Computed values

Task: estimate the r²SCAN result for PbBi<sub>5</sub> (space group No. 189) (at 1.5 GPa) (remark: doubtful).
Answer: average DOS within approximately ±0.2 eV of the Fermi level 0.524 states/eV per atom